{"compound": "+2.8%-strained Si(111) terminated with H, OH and SH in a 1:1:1 ratio", "method": "PBEsol", "remark": "counted from the hydrogen-terminated face", "added surface stress [N/m]": 0.191}
{"compound": "Ba3 H5 Sn1", "space_group": "R-3m", "method": "r2SCAN", "energy of formation [eV per atom]": -0.60}
{"compound": "Ca1 Na1 O9 Sb3", "space_group": "R-3", "method": "r2SCAN", "volume [Å³ per atom]": 13.2}
{"compound": "Cu2 Ge1 Hf1 S4", "space_group": "Cm", "method": "r2SCAN", "energy of formation [eV per atom]": -0.82}
{"compound": "Ba3 La4 O9", "space_group": "P-3m1", "method": "r2SCAN", "net moment [μB per atom]": 0.00}
{"compound": "B2 Cu2 O6 Sr1", "space_group": "I4/mcm", "method": "r2SCAN", "net moment [μB per atom]": 0.00}
{"compound": "Ag2 Cs2 S4 Sn1", "space_group": "P42/mcm", "method": "r2SCAN", "calculated band gap [eV]": 1.92, "lab value": "Ag2 Cs2 S4 Sn1 (orthorhombic): band gap 2.72 eV"}
{"compound": "niobium-doped WSe2 with a dopant concentration of 10^20.65 cm⁻³, annealed at 775 °C after growth at 1100 °C, an anion share of 0.55 and a hydrogen partial pressure of 10^−3 bar", "method": "HSE06 defect energies in mass action", "log10 of the holes per cm³": 20.65, "log10 of the solubility per cm³": 21.03, "supersaturation [eV]": -0.260}
{"compound": "B1 Ir1 K1", "space_group": "P63/mmc", "method": "r2SCAN", "energy of formation [eV per atom]": -0.10}
{"compound": "Br1 Cl2 Cs3", "space_group": "P4/mmm", "method": "TASK", "calculated excess of the least direct gap over the band gap in TASK [eV]": 0.00}
{"compound": "BCl3 (100 °C)", "method": "PySCF (B3LYP, small basis)", "saddle energy on oxide [eV]": 0.41, "reaction energy on oxide [eV]": -0.56, "log10 of the selectivity for oxide": -3.69}
{"compound": "sodium-doped SnO with a dopant concentration of 10^19.72 cm⁻³, annealed at 250 °C after growth at 700 °C, an anion share of 1 and a hydrogen partial pressure of 10^−2 bar", "method": "VASP (PBEsol with hybrid band edges)", "remark": "hydrogen from H2 or its compound with the anion, whichever gives it the lower chemical potential", "log10 of the holes per cm³": 19.64, "log10 of the compensating charge per cm³": 16.54, "supersaturation [eV]": 0.135}